First-principles data

compound & case & theory & result \\
\hline
homogeneous gas reaction MoOCl$_{4}$ + SiH$_{4}$ → MoH(SiH$_{3}$O)Cl$_{4}$ (addition route) & - & ωB97X-D3(BJ) & Hirshfeld charge of Mo in the first reactant 0.82 e; r(Si-H) for the reacting bond of reactant 2 1.48 Å; Si-H Mayer BO (reacting bond, reactant 2) 0.96; charge on the silicon centre in the second reactant by Hirshfeld partitioning 0.29 e \\
gas-phase reaction MoOCl4 + Si(NH2)(OSiH3)3 → Mo(OSi(OSiH3)3)(NH2)Cl4 & second reactant: a molecular model of an amino group on oxide; surface modeled: silicon oxynitride & ωB97X-D3(BJ) & Hirshfeld charge of Mo in the first reactant 0.82 e; r(Si-N) for the reacting bond of reactant 2 1.70 Å; Si-N Mayer BO (reacting bond, reactant 2) 1.31; Hirshfeld charge of the reacting Si atom in the second reactant 0.58 e \\
the gas-phase reaction MoOF4 + Si(OH)(OSiH3)3 → Mo(OSi(OSiH3)3)(OH)F4 & second reactant: a molecular model of a lone silanol; surface modeled: silica & ωB97X-D3(BJ) & Hirshfeld charge of Mo in the first reactant 1.13 e; r(H-O) for the reacting bond of reactant 2 0.96 Å; H-O Mayer BO (reacting bond, reactant 2) 0.93 \\
homogeneous gas reaction MoOCl$_{3}$ + H$_{2}$O → Mo(OH)$_{2}$Cl$_{3}$ (addition route) & - & ωB97X-D3(BJ) & Hirshfeld charge of Mo in the first reactant 0.76 e; r(H-O) for the reacting bond of reactant 2 0.96 Å; H-O Mayer BO (reacting bond, reactant 2) 1.00 \\